Calculated properties

amorphous SiO2 with 4.1 OH/nm², reaction O-H* + APTES → O-Si(OEt)2(C3H8N)* + EtOH (APTES = (3-aminopropyl)triethoxysilane), 1.45 nm² surface unit cell, gas-phase pressure of 10 Pa / transition-state theory on ωB97M-V//r2SCAN+rVV10 (remark: r2SCAN+rVV10 missed its lab check on sticking probabilities; a lower path may exist; one patch of a glass that a learned potential made; the slab has a lower form; with estimated vibrations) / Arrhenius activation energy of the reaction from the adsorbed state (250 °C) 1.22 eV / log10 of the rate constant of the reaction from the adsorbed state in s⁻¹ (250 °C) 1.1 / log10 of the reverse rate constant in s⁻¹ (250 °C) 5.7 / log10 of the reaction probability per collision (250 °C) -4.5